DFT results

When the reaction O-H* + RuCp2 → O-Ru(C5H5)* + CpH (RuCp2 = bis(cyclopentadienyl)ruthenium) at a full inhibitor layer of trimethoxy(propyl)silane (bound by Si(nPr)(OMe)3 + H* → SiC5H13O2* + CH4O; 2.8 per nm²) on amorphous SiO2 film surface with an areal OH density of 4.1/nm² (1.45 nm² supercell, gas pressure 10 Pa) is calculated with transition-state theory on r²SCAN+rVV10 (remark: not checked against measurements; from a constrained structure, not a true saddle; one patch of a glass that a learned potential made; the final products' energy is unknown; the slab has a lower form; with estimated vibrations), the log10 of the net turnover frequency in s⁻¹ at 150 °C, neglecting competing reactions is -61.0, the log10 of the net turnover frequency in s⁻¹ at 250 °C, neglecting competing reactions is -49.5 and the log10 of the net turnover frequency in s⁻¹ at 350 °C, neglecting competing reactions is -41.7.